First-principles data

Formula & Case & Theory & Remark & Aluminum 2p3/2 core-electron binding energy shift (ΔCEBE) from the same level in the substrate [eV] \\
\hline
pristine (0001) facet of α-phase Al$_2$O$_3$ & surface Al atom (bonded to 3 O, and to Cl of the adsorbate; 0.4 Å above the adsorbate-free surface's top heavy atom; one of 3 alike) beside intact adsorbed HfCl4, adsorbed at a surface density of 0.73 × 10¹⁴ per cm² & HSE06 ΔSCF on r²SCAN+rVV10 geometries & its lab check passed, but had no case like this; at best metastable, as a reacted form is lower & 0.48 \\